SnTi2 (space group P-62m) was studied in HSE06, where its calculated band-gap energy equals 0.00 eV.
As4Cd2GeSi (space group I-4) was studied in HSE06, where its calculated band-gap energy equals 0.92 eV.
Al4Ga3Sr2Zn (space group P-4m2) was studied in HISS, where its calculated band-gap energy equals 0.00 eV.
tetragonal SrZrO3 (space group I4/mcm) was studied in HSE06, where its calculated band-gap energy equals 5.22 eV.
Within r²SCAN, S4Se2Ti3 (space group P3m1) is found to have a calculated band-gap energy of 0.00 eV.
Al4S2SeTe (space group R3m) (at 1 GPa) was studied in HSE06+D3(BJ), where its calculated band-gap energy equals 0.89 eV.
Within HSE12s+SOC, CuTa (space group P-6m2) (on the lattice of TaAl) is found to have a calculated band-gap energy of 0.00 eV.
Within BLYP, MgSnTe2 (space group R-3m) (at 1.5 GPa) is found to have a calculated band-gap energy of 0.00 eV.
Within MS2, AgBaSn (space group C2) is found to have a calculated band-gap energy of 0.00 eV.
Ir2VZn (space group P4/mmm) (at 2 GPa) was studied in HSE06, where its calculated band-gap energy equals 0.00 eV.
Within r2SCAN+SOC, BePb2Te5Zn2 (space group R3m) is found to have a calculated band-gap energy of 0.00 eV.
Ca2MgN2 (space group C2/m) (+1% biaxial strain in the (001) plane) was studied in WC, where its calculated band-gap energy equals 0.35 eV.
Within LDA+U, CaF6VZn (space group P312) (+2.4% biaxial strain in the (0001) plane) is found to have a calculated band-gap energy of 1.69 eV.
Within HISS+SOC, Au3Bi2CsNa2 (space group R-3m) (remark: doubtful: the gap is so narrow that the bands may be crossed or inverted) is found to have a calculated band-gap energy of 0.05 eV.
Within HSE06, BaAl2Po4 (space group I422) is found to have a calculated band-gap energy of 1.59 eV.
AsGaIn4P4 (space group Imm2) was studied in HSE06, where its calculated band-gap energy equals 1.23 eV.